First-principles data

Calculations on the neutral Hᵢ defect in monoclinic ordered Ga₀.₇₅Al₀.₂₅N (No. 8) (vs. pure elements, 32 atoms/cell) with r2SCAN+D3(BJ) (remark: doubtful: it includes the strain energy of another functional's geometry) yield a formation energy of 3.30 eV.

With DFT (PBE), we obtain for the neutral Vac_{O} defect (site 6 of 8) in triclinic ordered Zr₀.₂₅Ti₀.₇₅O₂ (No. 1) (vs. pure elements, 24 atoms/cell) a formation energy of 4.88 eV.

With DFT (PBEsol), we obtain for the neutral Vac_{O} defect (3-fold site) in orthorhombic BaPbZr₂O₆ (No. 38) (vs. pure elements, 30 atoms/cell) a formation energy of 5.10 eV.

With PET-OMat-S (machine-learned potential), we obtain for a neutral Si vacancy (site 3 of 4) in Si4GeSn3 (R3m) (32-atom cell, from the pure elements) a formation energy of 1.34 eV.

With DFT (PBEsol), we obtain for the neutral Vac_{Se} defect in pyrite-type PdSe₂ (selenium-rich, 24 atoms/cell) (remark: doubtful: it includes the strain energy of another functional's geometry) a formation energy of 1.48 eV.

With DFT (PBEsol), we obtain for the neutral Vac_{Sn} defect in half-Heusler TiNiSn (vs. pure elements, 24 atoms/cell) a formation energy of 4.87 eV.

With DFT (PBE), we obtain for the neutral Vac_{Si} defect in FeB-type HfSi (hafnium-rich, 32 atoms/cell) a formation energy of 0.90 eV.

With DFT (PBE), we obtain for a neutral Si interstitial in HfZr3Si4S4 (I4mm) (24-atom cell, from the pure elements) (remark: doubtful: it includes the strain energy of another functional's geometry) a formation energy of 5.02 eV.